Computed values

the gas-phase dissociative ionization e⁻ + CCl3O → CCl3 + O⁺ + 2 e⁻, parent molecule: trichloromethoxy radical | r²SCAN-D4//ωB97X-D3(BJ) (remark: not checked against measurements) | thermochemical reaction threshold ΔE(0 K): 17.46 eV
loss of I⁻ from PtI2 on gas-phase electron attachment to leave neutral PtI | PBE0-D3(BJ)//ωB97X-D3(BJ) (remark: not checked against measurements) | thermochemical reaction threshold ΔE(0 K): -0.28 eV
gas-phase dissociative electron attachment e⁻ + GeMe3(NHMe) → GeMe3 + NHMe⁻ | PBE0-D3(BJ)//ωB97X-D3(BJ) (remark: not checked against measurements) | thermochemical reaction threshold ΔE(0 K): 3.07 eV
e + CHBrI → I + CHBr+ + 2e (dissociative ionization, gas phase) | B2GP-PLYP-D3(BJ)//ωB97X-D3(BJ) (remark: not checked against measurements) | thermochemical reaction threshold ΔE(0 K): 11.31 eV
gas-phase dissociative electron attachment e⁻ + AlHMe → AlH + CH3⁻ | r²SCAN-D4//ωB97X-D3(BJ) (remark: not checked against measurements) | thermochemical reaction threshold ΔE(0 K): 2.23 eV
gas-phase dissociative ionization e⁻ + SiMe3(dmae) → SiMe3⁺ + dmae + 2 e⁻, dmae: 2-dimethylaminoethoxo | B2GP-PLYP-D3(BJ)//ωB97X-D3(BJ) (remark: not checked against measurements) | thermochemical reaction threshold ΔE(0 K): 11.26 eV
gas-phase dissociative ionization e⁻ + AlMe(SH) → AlMe + SH⁺ + 2 e⁻ | CCSD(T)//ωB97X-D3(BJ) (remark: not checked against measurements) | thermochemical reaction threshold ΔE(0 K): 12.86 eV
gas-phase dissociative electron attachment e⁻ + SnHEt2 → SnEt2 + H⁻ | PBE0-D3(BJ)//ωB97X-D3(BJ) (remark: not checked against measurements) | thermochemical reaction threshold ΔE(0 K): 1.39 eV